OH-terminated α-cristobalite SiO2(101) (single silanols, 4.9 OH/nm²), reaction O-H* + Ru(EtCp)2 → O-Ru(EtCp)* + EtCpH (Ru(EtCp)2 = bis(ethylcyclopentadienyl)ruthenium) at a full inhibitor layer of (dimethylamino)trimethylsilane (bound by SiMe3(NMe2) + H* → SiC3H9* + C2H7N; 2.5 per nm²), less one molecule per cell,, 1.63 nm² cell, gas at 10 Pa by transition-state theory on rev-vdW-DF2//r2SCAN+rVV10 (remark: not checked against measurements; from a constrained structure, not a true saddle; with estimated vibrations) → Arrhenius activation energy of the reaction from the adsorbed state at 250 °C 2.41 eV, log10 of the surface reaction rate constant relative to the adsorbed state, k in s⁻¹, T = 250 °C -12.1, lg(k_rev/s⁻¹), T = 250 °C 4.6, decadic logarithm of the reaction probability per incident molecule at 250 °C -24.3
H-terminated Si(111) (one H per surface Si atom), etch step (*Si)SiH2Cl + HCl(g) → *SiH + SiH2Cl2(g) (HCl breaking the last Si-Si back bond), 1.15 nm² cell by HSE06-D3(BJ)//r2SCAN+rVV10 with a ωB97M-V cluster correction (remark: not checked against measurements) → energy of adsorption before reaction (negative = favourable) -0.21 eV, ΔE_rxn with reactants and products at infinite separation -0.59 eV, ΔE_rxn from isolated reactants to adsorbed products (before desorption) -0.88 eV, desorption energy of the gas-phase product 0.29 eV
ZnInGaO4 (R3m, No. 160), Ar interstitial by DFT-r2SCAN → argon Bader net charge at a total defect charge of +2 0.00 e, argon Bader net charge at a total defect charge of 0 -0.06 e
cubic BAs, Si on the B site, charge +1, no free-carrier scattering, 1e20 defects/cm³ by PBEsol (partly with r2SCAN force constants) + T-matrix and Boltzmann transport (remark: the same calculation in r2SCAN missed its lab check on dopants that give free carriers) → κ_L at 200 K 379 W m-1 K-1, κ_L at 400 K 229 W m-1 K-1, κ_L at 600 K 166 W m-1 K-1
gas-phase addition of H2 to MoOF4 to form MoH(OH)F4 by ωB97M-V//ωB97X-D3(BJ) (remark: not checked against measurements) → enthalpic barrier at 298 K from infinitely separated reactants along the singlet reaction path 227.6 kJ mol⁻¹
gas-phase silylation ScCp3 + SiH4 → Sc(SiH3)Cp2 + CpH by ωB97M-V//ωB97X-D3(BJ) → Eckart tunneling correction factor for the highest transition state at 100 °C 2.2, Eckart tunneling correction factor for the highest transition state at 200 °C 1.6, Eckart tunneling correction factor for the highest transition state at 300 °C 1.4, Eckart tunneling correction factor for the highest transition state at 400 °C 1.3
Al_Zr in a stack of (010)-oriented m-ZrO2 between (001)-oriented TiN electrodes, 10.7 Å from the electrode's outer plane at interface 2, in the monoclinic ZrO2, at a site bonded to 7 O, 9.2×10¹³ per cm² by DFT-r2SCAN (remark: one site in one model) → defect charge state q at the Fermi level of the electrode -1 e, ΔN_Bader of the electrode due to the defect (positive for electrons gained) -0.32, Bader charge of the Al atom 2.60 e, nearest-neighbor distance of the Al atom, to O 1.89 Å
gas-phase reaction Ru(acac)3 → Ru(acac)2(CH3) + CH3C(O)CHCO, acac: acetylacetonate by r2SCAN+rVV10//PBE0-D3(BJ) (remark: not checked against measurements) → reaction enthalpy Δ_rH at T = 298 K 244.8 kJ mol⁻¹
bare RuAl(110), C atom (bonded to 3 F and C; one of 2 alike) of intact adsorbed hexafluoroacetylacetone (enol), coverage 1.00 per nm² by RPBE ΔSCF on r2SCAN+rVV10 geometries (remark: not checked against measurements) → core-level C 1s binding-energy shift (relative to C bonded to 3 F and C in gaseous Hhfac, 1.32, 1.34, 1.35 and 1.54 Å from its heavy neighbours, after adding the adsorbate-free surface's work function) -2.46 eV
the reaction Mo(C6H6)2* + O* → Mo(cyclo[CCHCHCHCHCH])(C6H6)* + OH* on Mo(321) by optB88-vdW//rev-vdW-DF2 (remark: this method puts whole depositions too far uphill) → reaction energy for separately adsorbed reactants and products -0.40 eV
gas-phase reaction ReCp(CO)2(PH3) → ReCp(CO)2 + PH3 by PBE0-D3(BJ) (remark: not checked against measurements) → enthalpy of bond dissociation at 298 K 242.8 kJ mol⁻¹, ΔS(298 K, 1 bar) for the reaction 154 J/(mol K)
reaction Al(MeCp)I* → Al(MeCp)* + I* on Al/Sc-terminated Al3Sc(111) by optB88-vdW//rev-vdW-DF2 (remark: the same calculation in rev-vdW-DF2 missed its lab check; an adsorbate has partly split) → intrinsic activation energy of the surface step, from the adsorbed reactant 0.04 eV
intralayer interstitial Cr in free-standing monolayer MoS2 (2H phase) by DFT-HSE06 (remark: the same atoms are lower as another defect; such sites, shapes and spins missed their lab check) → nearest-neighbour Cr–S distance in charge state +1 2.19 Å, Bader charge of Cr for the defect in charge state +1 0.99 e, nearest-neighbour Cr–S distance in charge state 0 2.18 Å, Bader charge of Cr for the defect in charge state 0 1.01 e, nearest-neighbour Cr–Mo distance in charge state -1 2.15 Å, Bader charge of Cr for the defect in charge state -1 0.98 e
reaction Ti(CH3CH(CH3)O)4* → Ti(CH3CH(CH3)O)3(CH3C(CH3)O)* + H* on Al-terminated Al3Ti(110) precovered with 5.9 CH3 per nm², 1.87 nm² cell by harmonic transition-state theory on RPBE//rev-vdW-DF2 (remark: an adsorbed state may be short-lived; the barrier may be too low, as DFT didn't follow the whole path; may be too fast, as any rise to the separated fragments isn't counted; the reactant is unbound in this method, so this means little) → log10 of the forward rate coefficient in s⁻¹ at 200 °C -53.4, log10 of the forward rate coefficient in s⁻¹ at 300 °C -42.8, log10 of the forward rate coefficient in s⁻¹ at 400 °C -35.4
gas-phase dissociative ionization e⁻ + AuMe(NH3) → Au(NH3)⁺ + CH3 + 2 e⁻ by B2GP-PLYP-D3(BJ)//ωB97X-D3(BJ) (remark: not checked against measurements) → reaction threshold energy from thermochemistry at 0 K 10.16 eV
aqueous conversion of [Mo(OH)4(H2O)2] (distorted octahedral, triplet) to [MoO(OH)2(H2O)2] (square pyramidal, singlet), balanced by liquid water by LC-ωPBE-D3(BJ)/SMD//B3LYP-D4 with no outer waters (remark: not checked against measurements) → ΔG°(25 °C) 31.9 kJ mol⁻¹
amorphous HfO2 with 6.7 OH/nm², reaction C2H5O* + H2 → EtOH + H* at a full inhibitor layer of ethanol (bound by EtOH + OH* → C2H5O* + H2O; 5.9 per nm²), 1.19 nm² cell, gas at 10 Pa by transition-state theory on rev-vdW-DF2//r2SCAN+rVV10 (remark: r2SCAN+rVV10 missed its lab check on layers' densities and losses; one patch of a glass that a learned potential made; the reference surface relaxed to a lower form) → Arrhenius activation energy of the reaction from the adsorbed state at 250 °C 1.15 eV, log10 of the surface reaction rate constant relative to the adsorbed state, k in s⁻¹, T = 250 °C 0.6, lg(k_rev/s⁻¹), T = 250 °C 12.6, Arrhenius-form activation energy for release of the gaseous product from the surface at 250 °C 0.47 eV, log10 of the desorption rate constant of the gaseous product in s⁻¹ at 250 °C 12.8, decadic logarithm of the reaction probability per incident molecule at 250 °C -13.7
gaseous BiMe2(NCO) by PBE0-D3(BJ) → d_Bi-C (central atom-ligand bond) 2.235 Å, d_Bi-N (central atom-ligand bond) 2.156 Å, intrinsic atomic orbital (IAO) charge of the central Bi atom 0.96 e, QTAIM atomic charge q(Bi) at the central atom 1.22 e
fluorinated bixbyite In2O3(111), with 10.1 F per nm², band of the In-F stretch of F bonded to two In (4 modes per cell), 1.8 nm² cell by rev-vdW-DF2 (remark: not checked against measurements; one of several forms of this termination; less sure, as it couples to atoms that were held) → infrared intensity per cell for polarization perpendicular to the surface 64 km/mol
one Ti atom on free-standing pristine monolayer 1H-TaS2 by rev-vdW-DF2 (remark: the same calculation in r2SCAN+rVV10 missed its lab check) → binding energy at the most stable site, relative to the free atom (positive = bound) 6.58 eV, penetration transition-state energy vs. free atom -3.00 eV, E_f at the lowest-energy site (μ_Ti = bulk Ti) -1.20 eV, E_f of the penetration transition state (μ_Ti = bulk Ti) 2.38 eV
dissociation step *C2H5 → *CH3 + *CH2 on the (100) facet of HfN terminated by both Hf and N by harmonic transition-state theory on rev-vdW-DF2 (remark: this method missed its lab check on barriers; the program warned about an electronic state) → log10 of the forward rate coefficient in s⁻¹ at 200 °C -5.8, log10 of the forward rate coefficient in s⁻¹ at 300 °C -2.5, log10 of the forward rate coefficient in s⁻¹ at 400 °C -0.1, log10 k_b (s⁻¹ per site, unit coverages) at 300 °C -0.5
Ga interstitial embedded within the layer of free-standing monolayer GaSe by DFT-HSE06 (remark: the same atoms are lower as another defect; such values missed their lab check) → trap level E_t − E_v (+/0) 1.61 eV, trap depth E_c − E_t (+/0) 1.23 eV, CTL (+1/0) w.r.t. vacuum -4.70 eV, trap level E_t − E_v (0/-) 1.94 eV, trap depth E_c − E_t (0/-) 0.91 eV, CTL (0/-1) w.r.t. vacuum -4.37 eV
amorphous Si3N4 with 4.3 NH2 and 4.3 NH per nm², surface N atom (bonded to 2 H and Si, and to Hf of the adsorbate; level with the adsorbate-free surface's top heavy atom) beside intact adsorbed HfI4, coverage 0.86 per nm² by PBEsol ΔSCF on r2SCAN+rVV10 geometries (remark: its lab check passed, but had no case like this; one small patch, and a learned potential made the glass; the surface is metastable, as it has a lower form; at best metastable, as a reacted form is lower) → N 1s XPS binding energy referred to the vacuum level of the surface before adsorption and calibrated to a single measured peak 403.23 eV, N 1s chemical shift referenced to the substrate's own N 1s line 2.06 eV
gas-phase dissociation HfCl3(StBu)⁺ → HfCl3 + StBu⁺ (rearranged) by ωB97M-V//ωB97X-D3(BJ) (remark: not checked against measurements) → E_diss at 0 K 1.33 eV